According to Boltzmann equation in r2SCAN, with Hg's mass set to 65.4, defect chalcopyrite HgGa2Te4 (I-4) (temperature: 300, mass of: Hg, mass: 65.4) has a coherence fraction κ_C/(κ_P + κ_C) at 300 K from r2SCAN BTE calculations with one element's mass modified of 2.00 %, a Γ_4ph/Γ_total of heat-carrying phonons at 300 K (r2SCAN, BTE, mass of one element changed) of 13.0 %, a phonon mean free path at 50% cumulative lattice thermal conductivity at 300 K (BTE, r2SCAN, one element's mass changed) of 79.7 nm, a κ_L along a at 300 K (BTE, r2SCAN, one element's mass modified) of 2.81 W/mK, a r2SCAN lattice thermal conductivity κ_lat in the b direction at 300 K from the Boltzmann transport equation with one element's mass altered of 2.81 W/mK and a c-axis lattice thermal conductivity at 300 K from the Boltzmann transport equation in r2SCAN with the atomic mass of one element altered of 3.35 W/mK.
At the r2SCAN+U, with HSE06's ε∞ level, gamma-cobalt(II) metavanadate (P-1, no. 2) shows a highest Γ-point phonon frequency including LO–TO splitting of 1024 cm-1.
According to r2SCAN, harmonic, Al3Ni2La (P6/mmm, no. 191) (element: Ni) has an RMS displacement of Ni along one axis at 298 K (r2SCAN) of 0.104 Å.
According to r2SCAN+rVV10, Nb2MgBi2O9 (I4/mmm, no. 139) has a formation energy from the elements of -2.27 eV per atom.
At the r2SCAN level, IrCa3NaO6 (R-3c, no. 167) shows a total magnetic moment per atom of 0.00 μB/atom.
According to r2SCAN, the (011) surface of TlBiF4 (P21/m) has a γ_surf of 0.28 J m⁻².
At the r2SCAN level, ZnAl2GeN4 (Pmn21) shows an optical dielectric constant of 4.79, a frequency of the lowest Γ-point optical mode of 141 cm-1 and a highest Γ-point phonon frequency including LO–TO splitting of 866 cm-1.
According to G0W0@PBEsol, Pd2SbTe (P-6m2, no. 187) (start: PBEsol) has an electron lifetime at 2 eV (G0W0 on PBEsol) of 5.9 fs, an inelastic mean free path λ for electrons at 2 eV from one-shot GW with a PBEsol starting point of 3.9 nm, a G0W0/PBEsol hot-hole lifetime at 2 eV of 8.4 fs, a hole inelastic mean free path at 2 eV (G0W0 on top of PBEsol) of 2.6 nm and an inelastic mean free path λ for electrons at 5 eV from one-shot GW with a PBEsol starting point of 2.0 nm.